First-principles data

monoclinic NiCrI$_{5}$ (Cm) / r²SCAN+rVV10 / volume 31.6 Å³ per atom
monoclinic IrReAs$_{2}$Te$_{2}$ (P2$_{1}$) / r²SCAN, of the electrons alone, at long wavelengths / birefringence 0.388 / refractive index 4.686
triclinic LiBeBO$_{3}$ (P1) / r2SCAN meta-GGA / net moment 0.00 μB per atom
Ga2Te3 (Cc) / HSE06 hybrid DFT / calculated least direct gap 1.58 eV
trigonal HgAsO$_{3}$ (P-31m) / HSE06+D3 / energy of formation -1.00 eV per atom
cubic EuB$_{6}$ (Pm-3m) / the free ion's multiplets / free f ion's effective moment at 300 K 7.9 μB
rhombohedral Pd$_{5}$HgIn$_{4}$ (R-3m) / r2SCAN meta-GGA / energy of formation -0.50 eV per atom
alpha-Li$_{3}$Sb / r2SCAN meta-GGA / mean lattice thermal conductivity with one isotope of each element at 300 K by the Boltzmann equation in r2SCAN 2.88 W/(m K) / share of the heat-carrying phonons' scattering that is by four-phonon collisions at 300 K by the Boltzmann equation in r2SCAN 13 %